Calculated properties

| compound | space group | case | theory | remark | result |
|---|---|---|---|---|---|
| an extra Co atom in amorphous CaMgSi2O6 | - | charge +2, Fermi level at mid-gap, mean over cells' lowest sites | PBEsol on r²SCAN geometries | not checked against measurements; a learned potential made the glass | solution energy (against bulk Co) 2.09 eV; solution energy (against a free Co atom) -3.73 eV |
| Si42C10O64 model of amorphous silicon oxycarbide containing 9 at.% carbon and no hydrogen | - | one Ne atom, at one cell's lowest site, centred 2.92 Å from the nearest atom of the undisturbed glass, closest contact Ne to O 2.93 Å | r²SCAN+rVV10 | not checked against measurements; the glass is a bond-switching model | solution energy (from the free gas, negative if bound) -0.16 eV; zero-point correction to the solution energy 0.01 eV |
| single Ir atom inserted into an amorphous SiN:H network with 20 at.% H | - | charge +2, Fermi level at mid-gap, mean over cells' lowest sites | PBEsol on r²SCAN geometries | not checked against measurements; the glass is a bond-switching model; charge or spin leaves the guest in some cells; the glass settled further in some cells | solution energy (against bulk Ir) 3.88 eV; solution energy (against a free Ir atom) -4.50 eV |
| single interstitial Si atom in a-Ti37Al27C36 | - | relaxed from the largest voids, mean over sites | r²SCAN | not checked against measurements; a learned potential made the glass | solution energy (against bulk Si) 0.20 eV |
| interstitial Ru impurity in hydrogenated silicon carbonitride dielectric (amorphous SiCN:H, [H] = 21 at.%) | - | charge -1, Fermi level at mid-gap, mean over cells' lowest sites | HSE06 on r²SCAN geometries | not checked against measurements; the glass is a bond-switching model; the guest binds to a flaw of the glass in some cells; the glass settled further in some cells | solution energy (against a free Ru atom) -5.13 eV |
| MoSi2 | I4/mmm | substitutional Au on the Mo site, rich limits set by the pure elements or spontaneous vacancies, ignoring other compounds | optB86b-vdW on r²SCAN geometries | not checked against measurements; may not be converged with the cell's size | solution energy (Mo-rich, Au from bulk Au) 3.78 eV; solution energy (Si-rich, Au from bulk Au) 2.40 eV |
| TiTaN2 | I41/amd | Li on Ti's site, an ordered alloy | optB86b-vdW on r²SCAN geometries | not checked against measurements | solution energy (against bulk Li and bulk Ti) 0.46 eV |
| ZrN | Fm-3m | Mo on Zr's site | RPBE on r²SCAN geometries | not checked against measurements | solution energy (against bulk Mo and bulk Zr) 3.06 eV |